Simulation summary

polar Pca2₁ ZrO2 with cation-site fractions of 6.25% Y and 6.25% Nb, biaxially strained (-2%) (001) film, single Zr28Y2Nb2O64 SQS, coherent polarization reversal through the tetragonal structure by DFT (LDA) (remark: the same calculation in r2SCAN+rVV10 missed its lab check; real films switch at far lower fields) => forward intrinsic coercive field (maximum-slope estimate from the switching path) 8.9 MV/cm, E_c (intrinsic, max. path slope, backward) 9.3 MV/cm
In-doped polar orthorhombic ZrO2 (Pca2₁) with In on 12.5% of cation sites and charge-compensating vacancies on 3.12% of O sites, σ = 0, Zr28In4O62 SQS (one configuration), homogeneous P reversal through Pbcm, O anions traversing the metal planes by DFT-PBEsol (remark: the same calculation in r2SCAN+rVV10 missed its lab check; real films switch at far lower fields) => forward intrinsic coercive field (maximum-slope estimate from the switching path) 14.0 MV/cm, E_c (intrinsic, max. path slope, backward) 14.0 MV/cm
polar Pca2₁ Hf0.5Zr0.5O2 with cation-site fractions of 12.5% Sc and 12.5% Nb, σ = 0, Hf12Zr12Sc4Nb4O64 SQS (one configuration), homogeneous P reversal through Pbcm, O anions traversing the metal planes by DFT (LDA) (remark: the same calculation in r2SCAN+rVV10 missed its lab check; real films switch at far lower fields) => forward intrinsic coercive field (maximum-slope estimate from the switching path) 16.7 MV/cm, E_c (intrinsic, max. path slope, backward) 16.2 MV/cm
polar orthorhombic (Pca21) Hf0.5Zr0.5O2 with Mg on 6.25% of the cation sites and compensating vacancies on 3.12% of the O sites, stress-free, one quasi-random Hf15Zr15Mg2O62 cell, uniform polarization reversal through the tetragonal structure by DFT (r2SCAN) (remark: the same calculation in r2SCAN+rVV10 missed its lab check; the tetragonal structure is distorted; real films switch at far lower fields) => forward intrinsic coercive field (maximum-slope estimate from the switching path) 10.5 MV/cm, E_c (intrinsic, max. path slope, backward) 8.8 MV/cm
Gd-doped polar orthorhombic ZrO2 (Pca2₁) with Gd on 6.25% of cation sites and charge-compensating vacancies on 1.56% of O sites, biaxially strained (0%) (001) film, single Zr30Gd2O63 SQS, coherent polarization reversal, O-crossing path through Pbcm (cation planes traversed) by DFT (LDA) (remark: the same calculation in r2SCAN+rVV10 missed its lab check; real films switch at far lower fields) => forward intrinsic coercive field (maximum-slope estimate from the switching path) 17.0 MV/cm, E_c (intrinsic, max. path slope, backward) 15.2 MV/cm
In-doped polar orthorhombic Hf0.5Zr0.5O2 (Pca2₁) with In on 12.5% of cation sites and charge-compensating vacancies on 3.12% of O sites, fully relaxed, one Hf14Zr14In4O62 SQS, uniform switching through the tetragonal P4_2/nmc structure by DFT (LDA) (remark: the same calculation in r2SCAN+rVV10 missed its lab check; the tetragonal structure is distorted; real films switch at far lower fields) => forward intrinsic coercive field (maximum-slope estimate from the switching path) 6.9 MV/cm, E_c (intrinsic, max. path slope, backward) 7.0 MV/cm
polar Pca2₁ phase of Hf0.5Zr0.5O2 with 3.12 cat.% Ga and F on 1.56% of anion sites, zero stress, single Zr16Hf15GaO63F SQS cell, homogeneous polarization switching with polar and spacer layers interchanged by DFT-PBEsol (remark: the same calculation in r2SCAN+rVV10 missed its lab check; another path to the same state is lower; real films switch at far lower fields) => forward intrinsic coercive field (maximum-slope estimate from the switching path) 15.7 MV/cm, E_c (intrinsic, max. path slope, backward) 14.3 MV/cm
Mn-doped polar orthorhombic Hf0.5Zr0.5O2 (Pca2₁) with Mn on 3.12% of cation sites and charge-compensating vacancies on 1.56% of O sites, σ = 0, Zr16Hf15MnO63 SQS (one configuration), homogeneous P reversal through Pbcm, O anions traversing the metal planes by DFT (r2SCAN) (remark: the same calculation in r2SCAN+rVV10 missed its lab check; real films switch at far lower fields) => forward intrinsic coercive field (maximum-slope estimate from the switching path) 16.4 MV/cm, E_c (intrinsic, max. path slope, backward) 16.4 MV/cm
polar Pca2₁ phase of ZrO2 with 6.25 cat.% Al and F on 3.12% of anion sites, fully relaxed, one Zr30Al2O62F2 SQS, uniform switching through the tetragonal P4_2/nmc structure by DFT (r2SCAN) (remark: the same calculation in r2SCAN+rVV10 missed its lab check; real films switch at far lower fields) => forward intrinsic coercive field (maximum-slope estimate from the switching path) 9.6 MV/cm, E_c (intrinsic, max. path slope, backward) 6.1 MV/cm
wurtzite Al0.75Sc0.25N with Y on 8.33% of the cation sites, (0001) film at +2% biaxial strain, one quasi-random Al32Sc12Y4N48 cell, uniform polarization reversal through the layered hexagonal structure by r²SCAN+rVV10 (remark: this method missed its lab check; real films switch at far lower fields) => forward intrinsic coercive field (maximum-slope estimate from the switching path) 17.7 MV/cm, E_c (intrinsic, max. path slope, backward) 16.3 MV/cm
Ti-substituted Pca2₁ Hf0.5Zr0.5O2, 12.5% of cation sites, zero stress, single Hf14Zr14Ti4O64 SQS cell, homogeneous polarization switching with polar and spacer layers interchanged by DFT-PBEsol (remark: the same calculation in r2SCAN+rVV10 missed its lab check; another path to the same state is lower; real films switch at far lower fields) => forward intrinsic coercive field (maximum-slope estimate from the switching path) 10.5 MV/cm, E_c (intrinsic, max. path slope, backward) 10.5 MV/cm
polar Pca2₁ phase of HfO2 with 3.12 cat.% La and F on 1.56% of anion sites, zero stress, single Hf31LaO63F SQS cell, homogeneous polarization switching with polar and spacer layers interchanged by r²SCAN+rVV10 (remark: this method missed its lab check; real films switch at far lower fields) => forward intrinsic coercive field (maximum-slope estimate from the switching path) 16.0 MV/cm, E_c (intrinsic, max. path slope, backward) 14.6 MV/cm
Cd-doped polar orthorhombic HfO2 (Pca2₁) with Cd on 6.25% of cation sites and charge-compensating vacancies on 3.12% of O sites, zero stress, single Hf30Cd2O62 SQS cell, homogeneous polarization switching with polar and spacer layers interchanged by r²SCAN+rVV10 (remark: this method missed its lab check; real films switch at far lower fields) => forward intrinsic coercive field (maximum-slope estimate from the switching path) 14.0 MV/cm, E_c (intrinsic, max. path slope, backward) 8.9 MV/cm
polar orthorhombic (space group No. 29) ZrO2 co-substituted with La (3.12% of cation sites) and Al (3.12% of cation sites) plus compensating O-site vacancies (1.56% of O sites), σ = 0, Zr30LaAlO63 SQS (one configuration), homogeneous P reversal through Pbcm, O anions traversing the metal planes by DFT (LDA) (remark: the same calculation in r2SCAN+rVV10 missed its lab check; real films switch at far lower fields) => forward intrinsic coercive field (maximum-slope estimate from the switching path) 15.7 MV/cm, E_c (intrinsic, max. path slope, backward) 13.3 MV/cm
polar orthorhombic (space group No. 29) HfO2 co-substituted with Y (6.25% of cation sites) and Ce (3.12% of cation sites) plus compensating O-site vacancies (1.56% of O sites), zero stress, single Hf29Y2CeO63 SQS cell, homogeneous polarization switching with polar and spacer layers interchanged by DFT-PBEsol (remark: the same calculation in r2SCAN+rVV10 missed its lab check; another path to the same state is lower; real films switch at far lower fields) => forward intrinsic coercive field (maximum-slope estimate from the switching path) 16.1 MV/cm, E_c (intrinsic, max. path slope, backward) 12.3 MV/cm
wurtzite Al0.75Sc0.25N doped with 8.33% B on the cation sites, (0001)-oriented film at 0% epitaxial strain, biaxial, one Al32Sc12B4N48 special quasirandom structure, uniform switching through the hexagonal layered (h-BN-type) phase by DFT-PBEsol (remark: the same calculation in r2SCAN+rVV10 missed its lab check; real films switch at far lower fields) => forward intrinsic coercive field (maximum-slope estimate from the switching path) 17.7 MV/cm, E_c (intrinsic, max. path slope, backward) 20.1 MV/cm
Sr-doped polar orthorhombic ZrO2 (Pca2₁) with Sr on 3.12% of cation sites and charge-compensating vacancies on 1.56% of O sites, (111) film, -2% biaxial strain, Zr31SrO63 SQS cell, homogeneous polarization switching with polar and spacer layers interchanged by DFT (r2SCAN) (remark: the same calculation in r2SCAN+rVV10 missed its lab check; real films switch at far lower fields) => forward intrinsic coercive field (maximum-slope estimate from the switching path) 6.4 MV/cm, E_c (intrinsic, max. path slope, backward) 3.5 MV/cm
wurtzite AlN co-doped with Mg (16.7% of cation sites) and V (8.33% of cation sites), σ = 0, Al36Mg8V4N48 SQS (one configuration), homogeneous P reversal, wurtzite → h-BN-like → inverted wurtzite by r²SCAN+rVV10 (remark: this method missed its lab check; real films switch at far lower fields) => forward intrinsic coercive field (maximum-slope estimate from the switching path) 22.9 MV/cm, E_c (intrinsic, max. path slope, backward) 21.9 MV/cm
Sc-doped polar orthorhombic ZrO2 (Pca2₁) with Sc on 6.25% of cation sites and charge-compensating vacancies on 1.56% of O sites, biaxially strained (0%) (001) film, single Zr30Sc2O63 SQS, coherent polarization reversal, O-crossing path through Pbcm (cation planes traversed) by DFT-PBEsol (remark: the same calculation in r2SCAN+rVV10 missed its lab check; real films switch at far lower fields) => forward intrinsic coercive field (maximum-slope estimate from the switching path) 15.3 MV/cm, E_c (intrinsic, max. path slope, backward) 15.1 MV/cm
wurtzite ZnO co-doped with Li (8.33% of cation sites) and Ga (8.33% of cation sites), σ = 0, Zn40Li4Ga4O48 SQS (one configuration), homogeneous P reversal, wurtzite → h-BN-like → inverted wurtzite by r²SCAN+rVV10 (remark: this method missed its lab check; real films switch at far lower fields) => forward intrinsic coercive field (maximum-slope estimate from the switching path) 13.8 MV/cm, E_c (intrinsic, max. path slope, backward) 12.8 MV/cm
wurtzite AlN doped with 45.8% Sc on the cation sites, σ = 0, Al26Sc22N48 SQS (one configuration), homogeneous P reversal, wurtzite → h-BN-like → inverted wurtzite by DFT (r2SCAN) (remark: the same calculation in r2SCAN+rVV10 missed its lab check; real films switch at far lower fields) => forward intrinsic coercive field (maximum-slope estimate from the switching path) 6.0 MV/cm, E_c (intrinsic, max. path slope, backward) 6.6 MV/cm
Ni-doped polar orthorhombic HfO2 (Pca2₁) with Ni on 6.25% of cation sites and charge-compensating vacancies on 3.12% of O sites, σ = 0, Hf30Ni2O62 SQS (one configuration), homogeneous P reversal through Pbcm, O anions traversing the metal planes by DFT-PBEsol (remark: the same calculation in r2SCAN+rVV10 missed its lab check; real films switch at far lower fields) => forward intrinsic coercive field (maximum-slope estimate from the switching path) 28.3 MV/cm, E_c (intrinsic, max. path slope, backward) 16.9 MV/cm
wurtzite GaN co-doped with Ca (4.17% of cation sites) and Nb (2.08% of cation sites), σ = 0, Ga45Ca2NbN48 SQS (one configuration), homogeneous P reversal, wurtzite → h-BN-like → inverted wurtzite by DFT (r2SCAN) (remark: the same calculation in r2SCAN+rVV10 missed its lab check; real films switch at far lower fields) => forward intrinsic coercive field (maximum-slope estimate from the switching path) 36.4 MV/cm, E_c (intrinsic, max. path slope, backward) 36.5 MV/cm
Ce-substituted Pca2₁ HfO2, 25% of cation sites, fully relaxed, one Hf24Ce8O64 SQS, uniform switching through the tetragonal P4_2/nmc structure by r²SCAN+rVV10 (remark: this method missed its lab check; the tetragonal structure is distorted; real films switch at far lower fields) => forward intrinsic coercive field (maximum-slope estimate from the switching path) 8.3 MV/cm, E_c (intrinsic, max. path slope, backward) 6.9 MV/cm